Calculated properties

We ran r2SCAN-D4//PBE0-D3(BJ) on the gas-phase reaction Fe(iPr-amd)3 → Fe(iPr-amd)2 + iPr-amd (iPr-amd: N,N'-diisopropylacetamidinato) (remark: not checked against measurements; a ground state's spin is unsure) and found that its bond dissociation enthalpy, ΔH_298 is 200.6 kJ mol⁻¹.
We ran r2SCAN-D4//PBE0-D3(BJ) on the gas-phase reaction Sn(tBu)(NMe2)3 → Sn(NMe2)3 + tBu and found that its bond dissociation enthalpy, ΔH_298 is 159.8 kJ mol⁻¹.
When the gas-phase reaction Pt(CO)2 → Pt(CO) + CO is calculated with CCSD(T)//PBE0-D3(BJ) (remark: not checked against measurements), the bond dissociation enthalpy, ΔH_298 is 191.0 kJ mol⁻¹.
When the gas-phase reaction SiF3(SMe) → SiF3 + SMe is calculated with ωB97M-V//PBE0-D3(BJ) (remark: not checked against measurements), the bond dissociation enthalpy, ΔH_298 is 394.1 kJ mol⁻¹, the reaction Gibbs energy, ΔrG, at T = 298 K and p = 1 bar is 345 kJ mol⁻¹, the reaction Gibbs energy, ΔrG, at T = 500 K and p = 1 bar is 311 kJ mol⁻¹ and the reaction Gibbs energy, ΔrG, at T = 700 K and p = 1 bar is 277 kJ mol⁻¹.
We ran ωB97M(2)//PBE0-D3(BJ) on the gas-phase reaction AlMe2F → AlMeF + Me (remark: not checked against measurements) and found that its bond dissociation enthalpy, ΔH_298 is 352.5 kJ mol⁻¹.
We ran r2SCAN-D4//PBE0-D3(BJ) on the gas-phase reaction In(thd) → In + thd (thd: 2,2,6,6-tetramethyl-3,5-heptanedionato) (remark: not checked against measurements; spin-orbit coupling is treated only roughly) and found that its bond dissociation enthalpy, ΔH_298 is 381.6 kJ mol⁻¹.
When the gas-phase reaction SiF3(OEt) → SiF2(OEt) + F is calculated with r2SCAN-D4//PBE0-D3(BJ), the bond dissociation enthalpy, ΔH_298 is 665.7 kJ mol⁻¹.
When the gas-phase reaction SeEtCl → SeCl + Et is calculated with ωB97M(2)//PBE0-D3(BJ), the bond dissociation enthalpy, ΔH_298 is 263.8 kJ mol⁻¹.